monoclinic Cu$_2$NaPSeS$_3$ (space group Cm) | HSE06 | mass density: 3.683 g cm⁻³ | nearest-neighbor distance averaged over all atoms: 2.231 Å | a-axis lattice constant: 8.258 Å | unit cell dimension b: 8.449 Å | cell parameter along the c axis: 6.109 Å | conventional unit-cell parameter β: 131.1 degrees
monoclinic ordered Ca$_2$SiSe$_{3.5}$S$_{0.5}$ (space group Pm), (100) plane strained biaxially by +0.8% | HSE06 | calculated smallest direct gap: 3.368 eV